Calculated properties

K2CuNbSe4 (Fddd)
functional: r2SCAN+rVV10
elastic modulus c11: 76.0 GPa
elastic modulus c12: 15.4 GPa
elastic modulus c13: 14.1 GPa
elastic modulus c22: 32.3 GPa
elastic modulus c23: 9.9 GPa
elastic modulus c33: 37.0 GPa

calcium hexafluoroplatinate (P-31c)
functional: DFT-r2SCAN
electron effective mass in the ab plane: 10 m_0
electron mass parallel to the c-axis: 3.5 m_0

Rb3SeF7 (P4/mbm)
functional: DFT-r2SCAN
Rb 4p orbital occupancy per atom: 6.0
occupied Rb 4p band centre relative to the VBM: -8.34 eV
Se 4p orbital occupancy per atom: 1.7
occupied Se 4p band centre relative to the VBM: -6.32 eV
F 2p orbital occupancy per atom: 5.6
occupied F 2p band centre relative to the VBM: -2.95 eV

Sr2PtSbO6 (C2/m)
functional: DFT-r2SCAN
Sb–O nearest-neighbor distance: 1.94 angstrom
Pt–O nearest-neighbor distance: 1.95 angstrom
Sr–O nearest-neighbor distance: 2.44 angstrom

BaMg2Sn2 (P4/nmm)
functional: DFT-r2SCAN
average imaginary part of the interband relative permittivity (800–2500 nm): 7.8

Ta2Ru5CuB2 (P4/mbm)
functional: DFT-r2SCAN
magnitude of the Cu quadrupole coupling constant: 2.14 MHz
highest-frequency Cu NQR line: 1.07 MHz
principal component of the electric field gradient at the boron site: 0.30 ×10²¹ V/m²
boron electric field gradient (EFG) asymmetry parameter: 0.60
magnitude of the B quadrupole coupling constant: 0.295 MHz
highest-frequency B NQR line: 0.156 MHz

Ti3Cu4Sn4 (Immm), recoil-free γ-ray resonance absorption by tin-119
functional: DFT-r2SCAN
average isomer shift relative to CaSnO3 or SnO2: 1.61 mm/s

AuHfN (Pmmn)
functional: DFT-r2SCAN
Hf–N nearest-neighbor distance: 2.11 angstrom
minimum Au–Au interatomic distance: 2.74 angstrom

Ti3CPN (P-3m1)
functional: DFT-r2SCAN
magnitude of the N quadrupole coupling constant: 0.043 MHz
highest-frequency N NQR line: 0.032 MHz

Sr2PtRhO6 (C2/m)
functional: DFT-HSE06
calculated energy gap: 1.37 eV

Sr2Ge3O8 (C2/m)
functional: DFT-r2SCAN
density of states effective mass for electrons: 0.38 m_0
N_c at 300 K: 6e+18 per cm³
energy difference between the first and second conduction bands: 3.25 eV
valence-band hole effective mass: 4.3 m_0
valence band DOS mass: 8.1 m_0
300 K effective density of valence-band states N_V: 5.8e+20 per cm³

barium selenate (P2_1/c)
functional: DFT-r2SCAN
electron effective mass: 0.58 m_0

Cu4ScS4 (I-42m)
functional: DFT-r2SCAN
principal component of the electric field gradient at the scandium site: 0.34 ×10²¹ V/m²
scandium electric field gradient (EFG) asymmetry parameter: 0.00
magnitude of the Sc quadrupole coupling constant: 1.81 MHz
highest-frequency Sc NQR line: 0.389 MHz
principal component of the electric field gradient at the sulfur site: -2.51 ×10²¹ V/m²
sulfur electric field gradient (EFG) asymmetry parameter: 0.04

TlH2PO3Se (Cm)
functional: DFT-HSE06
calculated smallest valence-to-conduction band separation at the same k-point: 3.90 eV
calculated energy gap including spin-orbit interaction: 3.63 eV
calculated smallest same-k valence-to-conduction gap with SOC: 3.63 eV

GaW4S8 (F-43m)
functional: DFT-r2SCAN
Ga–S nearest-neighbor distance: 2.29 angstrom
W–S nearest-neighbor distance: 2.35 angstrom

SrUO3 (Pnma)
functional: r2SCAN+U
compression modulus: 124 GPa